Computed values

Crystal  Space group  Functional  Calculated VBM–CBM gap [eV]
Ca$_{2}$C  Fm$\bar{3}$m  r²SCAN+rVV10  0.4
Rb$_{8}$O$_{2}$Br$_{6}$  I4/mmm  r²SCAN+rVV10  2.1
MnTlCl$_{3}$  Pnma  r²SCAN+rVV10  3.6
alpha-Sr3(PO4)2  R-3m  HSE  7.4